DFT results

With r²SCAN+rVV10, we obtain for a vacuum-separated ZrO2 (111) slab containing 5 cation planes and constructed from the non-centrosymmetric orthorhombic structure (space group Pca2_1) (polar along c, each face carrying 1 HCl per 46 Å² surface cell) (remark: not checked against measurements; it may have no barrier to the lower form; only metastable) a mean bond distance from O to its 4 nearest-neighbor cations at the surface the polarization points toward of 2.21 Å, an average net atomic charge (Bader) of oxygen with 4 cation neighbors at the polarization's positive face of -1.38 e, an average M–OH distance for OH bridging 2 metal centers on the P+ side of 2.23 Å and a mean atoms-in-molecules (AIM) charge of OH shared by 2 cations on the positively poled face of -0.68 e.
Calculations on a vacuum-separated Hf0.5Zr0.5O2 (111) slab containing 5 cation planes and constructed from the non-centrosymmetric orthorhombic structure (space group Pca2_1) (polar axis along c, alternating Hf/Zr layers, 1 F⁻ added to the positive face and 1 F substituted for O on the negative face per 1×2 cell (91 Å²)) with r²SCAN+rVV10 (remark: not checked against measurements) yield a mean bond distance from O to its 4 nearest-neighbor cations at the surface the polarization points toward of 2.18 Å and an average net atomic charge (Bader) of oxygen with 4 cation neighbors at the polarization's positive face of -1.35 e.
With r²SCAN+rVV10, we obtain for a vacuum-separated HfO2 (111) slab containing 5 cation planes and constructed from the non-centrosymmetric orthorhombic structure (space group Pca2_1) (polar axis along c, 2 O replaced by NH on each surface per 45 Å² cell) (remark: not checked against measurements) an average M–O_4c bond length on the negative polar face of 2.17 Å and an average Bader charge of O bonded to 4 cations at the negative polar face of -1.33 e.
With r²SCAN+rVV10, we obtain for a free-standing (110) film of 10 cation layers cut from rock salt (Fm-3m) MgO (bare) (remark: not checked against measurements) a ⟨dM–O⟩ for surface μ_4-O of 2.06 Å and an average q_Bader of surface O bound to 4 cations of -1.64 e.